Calculated properties

At the ωB97X-D3(BJ) level, the protonolysis reaction Mo(NH2)Cl4(g) + NH3(g) → Mo(NH2)2Cl3(g) + HCl(g) shows a length of the new molybdenum–nitrogen bond in the first reaction product of 1.91 Å, a Mayer bond order of the new Mo-N bond in the first product of 1.25, a Hirshfeld partial charge on the Mo atom of the first product of 0.72 e, a r(H–Cl) for the bond formed in the second product of 1.28 Å and a Mayer bond order (MBO) of the newly formed H–Cl bond in the second product of 0.99.